Simulation summary

Calculations on P on Si's site next to Y on Hf's site in HfSiO4 (I41/amd) (charge +1, spin 1/2, about Cs symmetry, nucleus: P with 4 O at 1.53 to 1.54 Å, part of the defect, 5.28 Å from the atom with the most spin) with r2SCAN on HSE06 geometries (remark: the isotropic part lacks core polarization) yield an isotropic hfcc a(³¹P) of -0.18 MHz and a ³¹P anisotropic hyperfine coupling constant b (A∥ = a + 2b) of 0.11 MHz.
With PBEsol, we obtain for the band of the skeletal bend at CH bonded to two C (mixed with the skeletal bend at CH bonded to Al and two C; the lower in wavenumber of 2 such; one mode per cell) at the reacting site after the step RuCp2 → Ru(C5H5)* + C5H5* on clean Al(111) (simulation cell of 1.1 nm²) (remark: not checked against measurements; the product may have lower forms) an infrared intensity I_⊥ (per cell, field perpendicular to the surface plane) of 0.1 km/mol.
With RPBE//rev-vdW-DF2, we obtain for HCHO* → CH2* + O* on Ru(0001) already carrying 5.9 × 10¹⁴ CH3/cm² (A = 1.02 nm²) an activation barrier relative to the adsorbed reactant of 0.72 eV, a reverse activation barrier from the separately adsorbed products of 1.62 eV and a transition-state destabilisation relative to the clean surface, both energies referenced to the gas (positive = less stable) of 0.21 eV.
With HSE06 + a hydrogenic model with r2SCAN's band mass, we obtain for the point defect K_i in cadmoselite (cadmium selenide) (remark: a lower state may be missing; spin-orbit coupling matters here, and is left out; this method missed its lab check) a (+1/0) thermodynamic transition level above the valence band edge of 1.57 eV and a (+1/0) thermodynamic transition level below the conduction band edge of 0.02 eV.